First-principles data

When Cu (110) (Fm3̄m) on an YF₃ (010) (Pnma) substrate is calculated with r²SCAN+rVV10 (remark: this method failed a lab check: work of separation), the work of separation is 0.515 J/m².
When P63/m Ca5P3O12F(0001) on R3m MoS2(0001) is calculated with r²SCAN+rVV10, the work of separation is 0.296 J/m², the shortest distance across is 2.91 Å and the interface dipole is -0.117 eV.
We ran r²SCAN+rVV10 on I4/mmm NbPd3(101) on P-3m1 CaMg2As2(0001) (remark: this method failed a lab check: work of separation) and found that its work of separation is 2.16 J/m².
When KCl (100) (Fm3̄m) on a SrTiO₃ (100) (Pm3̄m) substrate is calculated with r²SCAN+rVV10, the work of separation is 0.380 J/m², the shortest distance across is 2.67 Å and the interface dipole is -0.441 eV.
When Pm-3m CoAl(110) on P21/c Pb2O3(100) is calculated with r²SCAN+rVV10 (remark: this method failed a lab check: work of separation), the work of separation is 2.76 J/m².
We ran r²SCAN+rVV10 on TeO₂ (101) (P4₁2₁2) on a LaOBr (001) (P4/nmm) substrate and found that its work of separation is 0.245 J/m², its shortest distance across is 3.23 Å and its interface dipole is -0.0739 eV.
When SrTl (110) (Pm3̄m) on a TiNiSn (110) (F4̄3m) substrate is calculated with r²SCAN+rVV10 (remark: this method failed a lab check: work of separation), the work of separation is 2.20 J/m².
When Pt₂Si (101) (I4/mmm) on a Cu (110) (Fm3̄m) substrate is calculated with r²SCAN+rVV10, the work of separation is 3.41 J/m², the shortest distance across is 2.44 Å and the contact potential is 0.390 eV.
When WN (0001) (P6̄m2) on a Ho (0001) (P6₃/mmc) substrate, lattice match 3 is calculated with r²SCAN+rVV10, the work of separation is 6.38 J/m², the shortest distance across is 2.12 Å and the contact potential is 4.04 eV.
We ran r²SCAN+rVV10 on Al (111) (Fm3̄m) on a LiNbO₂ (0001) (P6₃/mmc) substrate (remark: this method failed a lab check: work of separation) and found that its work of separation is 0.727 J/m².
When GaN (0001)A (P6₃mc) on a HfS₂ (0001) (P3̄m1) substrate is calculated with r²SCAN+rVV10, the work of separation is 1.10 J/m², the shortest distance across is 1.68 Å and the interface dipole is -0.601 eV.
We ran r²SCAN+rVV10 on CuAlTe₂ (110) (I4̄2d) on a KSmS₂ (101̄4) (R3̄m) substrate and found that its work of separation is 0.479 J/m², its shortest distance across is 2.30 Å and its interface dipole is 1.90 eV.
We ran r²SCAN+rVV10 on In (001) (I4/mmm) on a Nb₃S₄ (101̄0) (P6₃/m) substrate and found that its work of separation is 1.31 J/m², its shortest distance across is 2.99 Å and its contact potential is 0.389 eV.
When Sb (0001) (R3̄m) on a TaN (101̄1) (P6̄m2) substrate is calculated with r²SCAN+rVV10, the work of separation is 2.49 J/m², the shortest distance across is 2.87 Å and the contact potential is 0.147 eV.
We ran r²SCAN+rVV10 on P63/mcm Zr5Si3(10-10) on Cmcm NbB(010), fit 3 and found that its work of separation is 4.33 J/m², its shortest distance across is 2.72 Å and its contact potential is -0.211 eV.
We ran r²SCAN+rVV10 on R3m MoS2(0001) on P63/mmc MoSe2(0001) and found that its work of separation is 0.377 J/m², its shortest distance across is 3.66 Å and its interface dipole is 0.137 eV.
We ran r²SCAN+rVV10 on F-43m AlAs(111)B on R-3m Bi2Se3(0001), fit 2 and found that its work of separation is 0.317 J/m², its shortest distance across is 2.54 Å and its interface dipole is 0.373 eV.
When MgTe₂ (100) (Pa3̄) on a Se (101̄0) (P3₁21) substrate is calculated with r²SCAN+rVV10, the work of separation is 0.241 J/m², the shortest distance across is 3.13 Å and the interface dipole is 0.0137 eV.
We ran r²SCAN+rVV10 on Pd₁₆S₇ (110) (I4̄3m) on a MoP (101̄1) (P6̄m2) substrate and found that its work of separation is 3.13 J/m², its shortest distance across is 2.23 Å and its contact potential is 0.479 eV.
When Rb₂HgO₂ (001) (I4/mmm) on an InP (100) (F4̄3m) substrate is calculated with r²SCAN+rVV10, the work of separation is 0.669 J/m², the shortest distance across is 2.21 Å and the interface dipole is -3.24 eV.
We ran r²SCAN+rVV10 on Ge₂Sb₂Te₅ (0001) (P3̄m1) on a PbSe (111) (Fm3̄m) substrate and found that its work of separation is 0.359 J/m², its shortest distance across is 3.44 Å and its interface dipole is 0.289 eV.
When Cs₂HgO₂ (001) (I4/mmm) on a GaO₂H (100) (Pnma) substrate is calculated with r²SCAN+rVV10, the work of separation is 0.224 J/m², the shortest distance across is 3.23 Å and the interface dipole is -0.725 eV.
We ran r²SCAN+rVV10 on Al (110) (Fm3̄m) on a GeF₂ (011) (P2₁2₁2₁) substrate, lattice match 3 (remark: this method failed a lab check: work of separation) and found that its work of separation is 1.23 J/m².
When Ta₂C (0001) (P3̄m1) on a Ru (101̄1) (P6₃/mmc) substrate, lattice match 3 is calculated with r²SCAN+rVV10, the work of separation is 6.22 J/m², the shortest distance across is 2.43 Å and the contact potential is -0.0147 eV.